Relaxed structures from a DFT study of Mn on Ga's site at the Ga core of the Lomer edge dislocation in GaAs (F-43m)

They can include metastable forms and reference structures, such as a clean host or a free molecule. Learned potentials proposed many of the starting structures, and made any amorphous part.

The defect in the dipole's cell (As280Ga279Mn, net moment 4 μB), relaxed in r2SCAN:
560
Lattice="19.9079 -20.1493 -2.0116 19.9108 20.1493 1.9971 0 0 16.0337" pbc="T T T"
Ga 19.955 -18.008 -0.008
As 22.048 -16.567 -0.01
As 18.076 -16.519 -0.009
Ga 24.428 -12.279 -0.01
Ga 20.436 -12.25 -0.008
Ga 16.542 -12.147 -0.008
Ga 12.63 -11.986 -0.005
As 26.508 -10.879 -0.011
As 18.526 -10.756 -0.007
As 22.447 -10.81 -0.01
As 10.616 -10.681 -0.004
As 14.636 -10.685 -0.008
Ga 8.657 -6.697 0.021
Ga 12.58 -6.702 0.022
Ga 16.474 -6.56 -0.01
Ga 20.351 -6.474 -0.01
Ga 24.367 -6.466 -0.011
Ga 28.465 -6.375 -0.011
Ga 32.586 -6.375 -0.012
As 6.764 -5.225 -0.005
As 14.47 -5.228 -0.005
As 18.334 -5.036 -0.009
As 22.303 -5.027 -0.009
As 26.349 -4.975 -0.01
As 34.702 -4.975 -0.012
As 30.525 -4.854 -0.011
Ga 9.405 -1.193 0.046
Ga 11.826 -1.193 0.049
Ga 5.566 -0.82 0.003
Ga 15.665 -0.82 -0.002
Ga 1.553 -0.744 -0.001
Ga 19.68 -0.744 -0.008
Ga 23.719 -0.701 -0.009
Ga 37.333 -0.701 -0.014
Ga 27.813 -0.624 -0.011
Ga 33.236 -0.623 -0.013
As 10.621 -5.371 0.062
As 19.56 -19.408 1.996
Ga 18.292 -15.101 1.995
Ga 22.258 -15.141 1.995
As 20.327 -13.675 1.995
As 24.343 -13.731 1.995
As 16.476 -13.527 1.996
Ga 10.616 -9.351 2.009
Ga 14.632 -9.353 2.006
Ga 18.521 -9.36 1.996
Ga 22.446 -9.363 1.994
Ga 26.496 -9.389 1.993
Ga 30.525 -9.396 1.992
As 8.604 -8.043 2.016
As 12.629 -8.047 2.017
As 16.568 -7.933 1.995
As 20.461 -7.898 1.995
As 24.457 -7.927 1.994
As 28.509 -7.872 1.993
Ga 10.617 -4.044 2.038
Ga 6.855 -3.865 2
Ga 14.379 -3.865 1.999
Ga 18.15 -3.626 1.997
Ga 22.121 -3.597 1.996
Ga 26.215 -3.52 1.994
Ga 34.837 -3.52 1.992
Ga 30.525 -3.36 1.993
As 8.8 -2.513 2.013
As 12.433 -2.514 2.015
As 5.131 -2.214 2.004
As 16.102 -2.214 1.999
As 20.039 -2.15 1.996
As 24.051 -2.12 1.995
As 37 -2.12 1.99
As 28.219 -2.026 1.993
As 32.832 -2.026 1.992
Ga 8.183 1.926 2.012
Ga 13.05 1.925 2.009
Ga 4.059 2.097 2.003
Ga 17.174 2.097 1.997
Ga 21.186 2.142 1.995
Ga 25.124 2.202 1.995
Ga 35.926 2.2 1.989
Ga 28.788 2.677 1.993
Ga 32.256 2.674 1.992
As 10.616 3.117 2.003
As 6.239 3.478 2.004
As 14.994 3.477 2.002
As 19.093 3.582 1.996
As 23.063 3.632 1.995
As 26.766 3.928 1.993
As 34.281 3.923 1.991
As 30.523 4.271 1.992
Ga 8.599 7.725 2.001
Ga 12.635 7.725 2
Ga 16.714 7.87 1.998
Ga 20.706 7.901 1.996
Ga 24.599 8.005 1.993
Ga 28.512 8.165 1.994
As 10.617 9.249 2
As 14.633 9.27 1.999
As 18.693 9.34 1.998
As 22.615 9.396 1.995
As 26.506 9.467 1.993
Ga 24.671 13.592 1.99
Ga 16.776 13.684 1.998
Ga 20.792 13.677 1.995
As 18.84 15.123 1.997
As 22.81 15.114 1.995
Ga 19.954 -18.006 4
As 22.045 -16.564 4
As 18.075 -16.518 4
Ga 20.437 -12.25 4
Ga 24.427 -12.277 3.998
Ga 16.549 -12.155 4.004
Ga 12.633 -11.992 4.006
As 26.508 -10.878 3.998
As 18.528 -10.756 4
As 22.447 -10.808 3.998
As 10.615 -10.692 4.01
As 14.642 -10.696 4.008
Ga 8.635 -6.686 4.008
Ga 12.597 -6.686 4.006
Ga 16.491 -6.567 4.002
Ga 20.36 -6.476 4
Ga 24.372 -6.467 3.998
Ga 28.466 -6.375 3.998
Ga 32.585 -6.375 3.997
As 10.616 -5.373 4.028
As 6.735 -5.227 4.004
As 14.497 -5.228 4.003
As 18.347 -5.039 4.001
As 22.311 -5.028 4
As 26.352 -4.975 3.998
As 34.698 -4.975 3.996
As 30.525 -4.853 3.997
Ga 9.4 -1.229 4.011
Ga 11.833 -1.23 4.012
Ga 5.559 -0.821 4.008
Ga 15.673 -0.821 4.003
Ga 1.547 -0.744 4.008
Ga 19.686 -0.744 4.001
Ga 23.723 -0.702 3.999
Ga 37.33 -0.701 3.994
Ga 27.814 -0.624 3.998
Ga 33.235 -0.623 3.996
As 7.752 0.537 4.008
As 13.48 0.537 4.006
As 3.682 0.695 4.008
As 17.55 0.695 4.002
As 21.581 0.742 4
As 25.618 0.813 3.999
As 35.433 0.812 3.994
As 29.278 1.339 3.997
As 31.766 1.336 3.996
Ga 10.617 4.643 4.006
Ga 6.4 4.92 4.008
Ga 14.833 4.919 4.005
Ga 18.883 5.009 4.001
Ga 22.849 5.05 3.999
Ga 26.677 5.301 3.998
Ga 34.373 5.297 3.995
Ga 30.526 5.571 3.997
As 8.58 6.221 4.005
As 12.653 6.221 4.004
As 16.798 6.418 4.003
As 20.813 6.476 4
As 24.663 6.626 3.997
As 28.515 6.829 3.997
As 32.536 6.828 3.996
Ga 14.647 10.761 4.003
Ga 18.696 10.786 4.001
Ga 22.621 10.792 3.998
Ga 26.512 10.8 4.005
As 16.685 12.223 4.002
As 24.575 12.219 3.995
As 12.633 12.278 4.004
As 20.681 12.253 3.999
Ga 22.993 16.524 4.001
Ga 19.022 16.553 4.002
As 21.104 18 4
As 19.56 -19.407 6.005
Ga 18.296 -15.105 6.006
Ga 22.258 -15.141 6.005
As 20.327 -13.674 6.005
As 24.343 -13.73 6.002
As 16.48 -13.533 6.007
Ga 18.525 -9.363 6.006
Ga 22.449 -9.365 6.004
Ga 26.497 -9.389 6.002
Ga 30.525 -9.396 6.001
Ga 10.616 -9.342 6.009
Ga 14.627 -9.344 6.007
As 8.605 -8.029 6.009
As 12.626 -8.029 6.008
As 16.573 -7.936 6.007
As 20.464 -7.9 6.005
As 24.459 -7.927 6.003
As 28.51 -7.872 6.002
Ga 10.616 -4.029 6.008
Ga 6.851 -3.866 6.009
Ga 14.382 -3.866 6.008
Ga 18.153 -3.626 6.005
Ga 22.124 -3.597 6.004
Ga 26.217 -3.521 6.002
Ga 34.835 -3.52 6
Ga 30.525 -3.36 6.001
As 8.793 -2.509 6.008
As 12.439 -2.511 6.009
As 5.127 -2.214 6.011
As 16.104 -2.214 6.006
As 20.042 -2.15 6.005
As 24.053 -2.12 6.004
As 36.998 -2.119 5.999
As 28.22 -2.025 6.002
As 32.831 -2.026 6
Ga 8.184 1.92 6.01
Ga 13.048 1.921 6.008
Ga 4.057 2.101 6.012
Ga 17.177 2.101 6.005
Ga 21.187 2.143 6.004
Ga 25.124 2.202 6.004
Ga 35.926 2.199 5.998
Ga 28.788 2.676 6.001
Ga 32.256 2.674 6
As 10.616 3.116 6.009
As 6.24 3.476 6.01
As 14.993 3.475 6.008
As 19.096 3.585 6.006
As 23.064 3.633 6.004
As 26.766 3.927 6.001
As 34.281 3.922 5.999
As 30.523 4.27 6
Ga 8.599 7.726 6.009
Ga 12.635 7.726 6.008
Ga 16.714 7.872 6.006
Ga 20.704 7.901 6.004
Ga 24.593 7.998 6.005
Ga 28.509 8.158 6.005
As 10.617 9.25 6.008
As 14.633 9.271 6.007
As 18.693 9.341 6.006
As 22.613 9.396 6.002
As 26.5 9.456 6.007
Ga 24.652 13.583 6.002
Ga 16.771 13.682 6.007
Ga 20.782 13.674 6.005
As 18.831 15.122 6.006
As 22.795 15.111 6.004
Ga 19.956 -18.008 8.011
As 22.047 -16.567 8.009
As 18.077 -16.519 8.011
Ga 24.428 -12.278 8.008
Ga 16.548 -12.154 8.009
Ga 20.437 -12.249 8.01
Ga 12.632 -11.991 8.01
As 26.508 -10.879 8.007
As 18.527 -10.755 8.012
As 22.448 -10.809 8.009
As 10.615 -10.691 8.007
As 14.642 -10.695 8.007
Ga 8.634 -6.686 8.01
Ga 12.597 -6.685 8.009
Ga 16.49 -6.567 8.012
Ga 20.36 -6.476 8.009
Ga 24.372 -6.467 8.007
Ga 28.466 -6.375 8.006
Ga 32.584 -6.375 8.005
As 10.615 -5.373 7.989
As 6.734 -5.227 8.014
As 14.497 -5.228 8.013
As 18.347 -5.039 8.01
As 22.311 -5.028 8.009
As 26.352 -4.975 8.007
As 34.698 -4.975 8.005
As 30.525 -4.853 8.006
Ga 9.399 -1.229 8.004
Ga 11.833 -1.23 8.006
Ga 5.558 -0.82 8.014
Ga 15.673 -0.821 8.009
Ga 1.547 -0.744 8.016
Ga 19.686 -0.744 8.009
Ga 23.723 -0.701 8.008
Ga 37.329 -0.701 8.003
Ga 27.814 -0.624 8.007
Ga 33.235 -0.623 8.005
As 7.751 0.538 8.011
As 13.48 0.537 8.009
As 3.682 0.696 8.015
As 17.55 0.696 8.009
As 21.581 0.743 8.009
As 25.618 0.814 8.009
As 35.433 0.812 8.003
As 29.278 1.34 8.006
As 31.766 1.337 8.005
Ga 10.617 4.644 8.011
Ga 6.4 4.921 8.012
Ga 14.833 4.919 8.01
Ga 18.883 5.009 8.011
Ga 22.845 5.046 8.009
Ga 26.675 5.296 8.007
Ga 34.375 5.293 8.005
Ga 30.525 5.567 8.006
As 8.58 6.222 8.013
As 12.653 6.222 8.012
As 16.797 6.419 8.011
As 20.813 6.477 8.01
As 24.66 6.62 8.007
As 28.513 6.823 8.007
As 32.538 6.822 8.005
Ga 14.645 10.76 8.012
Ga 18.693 10.785 8.011
Ga 22.617 10.788 8.008
Ga 26.514 10.806 8.007
As 16.683 12.223 8.011
As 24.569 12.215 8.007
As 12.632 12.277 8.012
As 20.677 12.25 8.01
Ga 22.989 16.523 8.009
Ga 19.019 16.553 8.01
As 21.101 18 8.009
As 19.564 -19.409 10.016
Ga 18.292 -15.101 10.015
Ga 22.258 -15.141 10.013
As 20.327 -13.674 10.013
As 24.345 -13.733 10.012
As 16.476 -13.526 10.017
Ga 14.63 -9.351 10.009
Ga 18.521 -9.359 10.017
Ga 22.446 -9.363 10.013
Ga 26.496 -9.389 10.011
Ga 30.525 -9.397 10.01
Ga 10.616 -9.35 10.009
As 8.603 -8.044 10.001
As 12.628 -8.044 10
As 16.567 -7.932 10.019
As 20.461 -7.898 10.015
As 24.457 -7.926 10.012
As 28.509 -7.872 10.01
Ga 10.615 -4.043 9.979
Ga 6.854 -3.864 10.017
Ga 14.378 -3.865 10.017
Ga 18.149 -3.625 10.013
Ga 22.121 -3.596 10.012
Ga 26.215 -3.52 10.011
Ga 34.837 -3.519 10.009
Ga 30.524 -3.36 10.01
As 8.798 -2.512 10.001
As 12.432 -2.514 10.003
As 5.13 -2.214 10.018
As 16.101 -2.214 10.013
As 20.039 -2.149 10.014
As 24.051 -2.12 10.013
As 37 -2.119 10.008
As 28.219 -2.026 10.011
As 32.831 -2.026 10.009
Ga 8.182 1.927 10.008
Ga 13.049 1.925 10.006
Ga 4.059 2.098 10.02
Ga 17.174 2.097 10.014
Ga 21.186 2.142 10.014
Ga 25.123 2.201 10.014
Ga 35.927 2.199 10.008
Ga 28.788 2.676 10.011
Ga 32.256 2.673 10.01
As 10.616 3.117 10.014
As 6.238 3.479 10.015
As 14.993 3.477 10.013
As 19.093 3.583 10.015
As 23.063 3.632 10.015
As 26.765 3.926 10.012
As 34.282 3.922 10.01
As 30.523 4.27 10.011
Ga 8.599 7.725 10.018
Ga 12.634 7.725 10.017
Ga 16.713 7.871 10.016
Ga 20.704 7.902 10.014
Ga 24.592 7.998 10.01
Ga 28.509 8.159 10.009
As 10.617 9.249 10.017
As 14.633 9.27 10.016
As 18.692 9.34 10.016
As 22.613 9.396 10.014
As 26.499 9.456 10.007
Ga 24.652 13.583 10.012
Ga 16.771 13.683 10.016
Ga 20.782 13.674 10.014
As 18.831 15.122 10.015
As 22.795 15.111 10.013
Ga 19.955 -18.006 12.018
As 22.047 -16.566 12.017
As 18.076 -16.518 12.018
Ga 24.428 -12.279 12.016
Ga 20.436 -12.25 12.018
Ga 16.542 -12.147 12.021
Ga 12.63 -11.986 12.02
As 26.508 -10.88 12.015
As 18.526 -10.756 12.019
As 22.448 -10.81 12.016
As 10.615 -10.682 12.021
As 14.635 -10.684 12.021
Ga 8.654 -6.698 11.996
Ga 12.576 -6.699 11.995
Ga 16.473 -6.559 12.025
Ga 20.351 -6.473 12.019
Ga 24.367 -6.466 12.016
Ga 28.465 -6.375 12.015
Ga 32.586 -6.375 12.014
As 10.615 -5.368 11.957
As 6.762 -5.225 12.023
As 14.468 -5.227 12.022
As 18.332 -5.036 12.019
As 22.303 -5.027 12.017
As 26.348 -4.975 12.015
As 34.702 -4.975 12.013
As 30.525 -4.854 12.013
Ga 9.403 -1.191 11.968
Ga 11.824 -1.195 11.971
Ga 5.566 -0.819 12.019
Ga 15.665 -0.82 12.014
Ga 1.553 -0.744 12.025
Ga 19.679 -0.744 12.018
Ga 23.719 -0.702 12.017
Ga 37.333 -0.701 12.012
Ga 27.813 -0.624 12.015
Ga 33.236 -0.623 12.014
As 13.491 0.547 12.012
As 7.739 0.552 12.012
As 3.686 0.692 12.027
As 17.545 0.692 12.021
As 21.577 0.74 12.019
As 25.616 0.812 12.018
As 35.435 0.811 12.012
As 29.278 1.338 12.015
As 31.766 1.336 12.014
Ga 10.617 4.641 12.021
Ga 6.402 4.917 12.022
Ga 14.831 4.916 12.019
Ga 18.883 5.009 12.018
Ga 22.848 5.051 12.018
Ga 26.677 5.301 12.016
Ga 34.373 5.297 12.013
Ga 30.525 5.571 12.014
As 8.581 6.22 12.022
As 12.652 6.22 12.021
As 16.796 6.416 12.02
As 20.813 6.477 12.018
As 24.663 6.626 12.017
As 28.515 6.829 12.015
As 32.536 6.828 12.014
Ga 14.646 10.76 12.021
Ga 18.695 10.786 12.02
Ga 22.621 10.792 12.019
Ga 26.511 10.799 12.009
As 16.684 12.223 12.021
As 24.575 12.219 12.02
As 12.633 12.278 12.021
As 20.68 12.252 12.019
Ga 22.993 16.525 12.017
Ga 19.022 16.553 12.019
As 21.103 18.001 12.018
As 19.564 -19.409 14.021
Ga 18.292 -15.101 14.022
Ga 22.258 -15.141 14.021
As 20.327 -13.674 14.021
As 24.345 -13.733 14.02
As 16.475 -13.527 14.023
Ga 18.519 -9.361 14.023
Ga 22.446 -9.364 14.02
Ga 26.496 -9.389 14.019
Ga 30.525 -9.397 14.018
Ga 10.616 -9.339 14.025
Ga 14.612 -9.333 14.024
As 8.618 -8.011 14.026
As 12.614 -8.012 14.024
As 16.565 -7.934 14.024
As 20.459 -7.899 14.021
As 24.456 -7.927 14.019
As 28.509 -7.872 14.018
Mn 10.611 -4.145 14.027
Ga 6.979 -3.866 14.025
Ga 14.251 -3.869 14.025
Ga 18.094 -3.626 14.022
Ga 22.098 -3.596 14.021
Ga 26.207 -3.521 14.019
Ga 34.844 -3.52 14.017
Ga 30.524 -3.363 14.018
As 8.931 -2.453 14.023
As 12.297 -2.459 14.028
As 5.22 -2.225 14.028
As 16.01 -2.226 14.023
As 19.998 -2.155 14.022
As 24.035 -2.122 14.021
As 37.015 -2.122 14.016
As 28.214 -2.027 14.019
As 32.836 -2.027 14.017
Ga 8.185 1.916 14.027
Ga 13.047 1.916 14.024
Ga 4.06 2.1 14.029
Ga 17.174 2.1 14.022
Ga 21.186 2.144 14.022
Ga 25.124 2.203 14.021
Ga 35.926 2.2 14.016
Ga 28.788 2.677 14.019
Ga 32.256 2.674 14.018
As 10.616 3.113 14.025
As 6.243 3.474 14.027
As 14.99 3.473 14.024
As 19.093 3.584 14.023
As 23.063 3.633 14.022
As 26.766 3.928 14.019
As 34.281 3.923 14.017
As 30.523 4.271 14.018
Ga 8.599 7.725 14.026
Ga 12.635 7.724 14.025
Ga 16.713 7.87 14.024
Ga 20.706 7.901 14.022
Ga 24.599 8.005 14.022
Ga 28.511 8.164 14.019
As 10.617 9.248 14.026
As 14.633 9.27 14.024
As 18.693 9.34 14.024
As 22.615 9.396 14.021
As 26.506 9.467 14.022
Ga 24.669 13.592 14.025
Ga 16.776 13.684 14.025
Ga 20.791 13.677 14.024
As 18.839 15.123 14.023
As 22.809 15.114 14.023
As 7.739 0.55 16.04
As 13.492 0.549 16.037
As 3.686 0.692 16.03
As 17.546 0.692 16.024
As 21.577 0.74 16.024
As 25.616 0.812 16.024
As 35.435 0.811 16.019
As 29.278 1.339 16.023
As 31.766 1.336 16.021
Ga 10.617 4.64 16.03
Ga 6.402 4.917 16.032
Ga 14.831 4.916 16.029
Ga 18.883 5.009 16.027
Ga 22.848 5.051 16.026
Ga 26.678 5.301 16.023
Ga 34.372 5.297 16.021
Ga 30.526 5.571 16.022
As 8.581 6.22 16.03
As 12.652 6.22 16.029
As 16.796 6.416 16.028
As 20.813 6.476 16.026
As 24.664 6.626 16.024
As 28.516 6.83 16.023
As 32.536 6.829 16.021
Ga 14.647 10.76 16.029
Ga 18.696 10.786 16.027
Ga 22.623 10.791 16.025
Ga 26.53 10.818 16.024
As 16.685 12.223 16.028
As 24.577 12.217 16.024
As 12.633 12.277 16.029
As 20.682 12.251 16.026
Ga 23.046 16.524 16.026
Ga 19.044 16.554 16.027
As 21.143 17.995 16.026
